## clean Cu(111) surface, reaction [C8H17S]* + RuO4 → [C8H17S]ORuO3* at a full inhibitor layer of 1-octanethiol (bound by OctSH → C8H17S* + ½ H2; 6.1 per nm²), supercell area of 1.48 nm²
optB88-vdW//r2SCAN+rVV10 results
remark: not checked against measurements; from a constrained structure, not a true saddle; the top may be a constrained point on the way into the layer
saddle-point energy relative to the isolated reactants: 1.61 eV

## bare TiN(100) surface, reaction Ru(EtCp)(NC4H4) → C11H12NRu* + H* (by C-H scission, on the surface's metal atoms; Ru(EtCp)(NC4H4) = (ethylcyclopentadienyl)(pyrrolyl)ruthenium) at a full inhibitor layer of acetylacetone (enol) (bound by Hacac → C5H7O2* + ½ H2; 3.4 per nm²), supercell area of 1.78 nm²
optB88-vdW//r2SCAN+rVV10 results
remark: not checked against measurements; from a constrained structure, not a true saddle
saddle-point energy relative to the isolated reactants: 4.32 eV
E_TS(inhibited) − E_TS(uninhibited), each at its best site: 4.90 eV

## bare W(110), reaction [C5H7O2]* + Hf(MeCp)2Me2 → Me* + [C5H7O2]Hf(MeCp)2Me* (Hf(MeCp)2Me2 = dimethylbis(methylcyclopentadienyl)hafnium) at a full inhibitor layer of acetylacetone (enol) (bound by Hacac → C5H7O2* + ½ H2; 2.7 per nm²), 1.48 nm² cell
optB88-vdW//r2SCAN+rVV10 results
remark: not checked against measurements; a higher saddle may lie on the way; an unconfirmed saddle
saddle-point energy relative to the isolated reactants: 1.83 eV
reaction barrier from the adsorbed state: 2.68 eV

## clean Ru(0001) surface, reaction Hf(NMe2)4 → C8H23HfN4* + H* (by C-H scission; Hf(NMe2)4 = tetrakis(dimethylamido)hafnium) at a full inhibitor layer of benzenethiol (bound by PhSH → C6H5S* + ½ H2; 1.9 per nm²), less one molecule per cell,, supercell area of 1.57 nm²
r2SCAN+rVV10 results
remark: not checked against measurements
saddle-point energy relative to the isolated reactants: -2.41 eV
reaction barrier from the adsorbed state: 0.45 eV
E_TS(inhibited) − E_TS(uninhibited), each at its best site: 1.16 eV
adsorbed-product state energy with respect to the isolated reactants: -3.13 eV

## amorphous HfO2 with 6.7 OH per nm², reaction O-H* + Hf(NMe2)4 → O-Hf(NMe2)3* + HNMe2 (Hf(NMe2)4 = tetrakis(dimethylamido)hafnium) at a full inhibitor layer of hexanethiol (bound by HexSH + OH* → C6H13S* + H2O; 4.2 per nm²), less one molecule per cell,, 1.19 nm² cell
ωB97M-V//r2SCAN+rVV10 results
remark: not checked against measurements; one patch of a glass that a learned potential made; the top may be a constrained point on the way into the layer
saddle-point energy relative to the isolated reactants: 0.62 eV
E_TS(inhibited) − E_TS(uninhibited), each at its best site: 2.75 eV

## methylated amorphous SiO2 (a model of SiOCH), with 2.8 Si-CH3 and 1.4 OH per nm², reaction O-H* + Ru(tmm)(CO)3 → O-Ru(CO)3(tmm·H)* (Ru(tmm)(CO)3 = tricarbonyl(trimethylenemethane)ruthenium) at a full inhibitor layer of 1,3-diisopropylimidazol-2-ylidene (bound by IiPr + H* → C9H17N2*; 0.7 per nm²), 1.45 nm² cell
HSE06-D3(BJ)//r2SCAN+rVV10 results
remark: not checked against measurements; one patch of a glass that a learned potential made; the slab may have a lower form
saddle-point energy relative to the isolated reactants: 2.19 eV
reaction barrier from the adsorbed state: 2.82 eV
E_TS(inhibited) − E_TS(uninhibited), each at its best site: 1.75 eV
adsorbed-product state energy with respect to the isolated reactants: 1.13 eV